Calculations on orthorhombic As$_2$Bi$_4$Ga$_3$In$_3$ (space group Pmm2) (on the lattice of In3Ga3As2Sb4) with GGA-PBEsol yield a density of states within about 0.4 eV of the Fermi energy of 0.117 states/eV per atom.
With GGA-PBEsol, we obtain for SrAlAgSn2 (space group I-4m2) an out-of-plane (c-axis) ρλ product of 32.52 10⁻¹⁶ Ω m².
Calculations on Sn2TiTe6 (space group P-3m1) with BEEF-vdW (remark: without LO-TO splitting) yield a top zone-centre optical mode of 211 1/cm.
With PET-OMat-S (machine-learned potential), we obtain for monoclinic Co$_3$Pt$_2$Rh (space group P2/m) (remark: without LO-TO splitting) a top zone-centre optical mode of 236 1/cm.